Calculated properties

1. diamond-cubic Ge (Fd-3m), C on Ge's site next to a vacancy of Ge, at the measured lattice, charge -1, spin 1/2, about Cs symmetry, nucleus: Ge with 4 Ge at 2.44 to 2.46 Å, 5.8 Å from the atom with the most spin, mean of 2 alike: HSE06 (remark: sensitive to the k-mesh; the isotropic part lacks core polarization) ⁷³Ge A-tensor principal component with the smallest absolute value -1.22 MHz, intermediate-magnitude principal value of the ⁷³Ge hyperfine tensor -1.46 MHz, principal ⁷³Ge HFCC of greatest magnitude -4.38 MHz
2. zinc-blende Si0.5Ge0.5 (F-43m), gallium–hydrogen defect pair (Ga_Si–H_i), an ordered alloy, charge -1, spin 1/2, about Cs symmetry, nucleus: Ge with 4 Si at 2.39 to 2.40 Å, 5.8 Å from the atom with the most spin, mean of 2 alike: HSE06 (remark: this charge is never the stable one; probably depends on the cell's size; the isotropic part lacks core polarization) ⁷³Ge A-tensor principal component with the smallest absolute value -17.3 MHz, intermediate-magnitude principal value of the ⁷³Ge hyperfine tensor -17.5 MHz, principal ⁷³Ge HFCC of greatest magnitude -18.2 MHz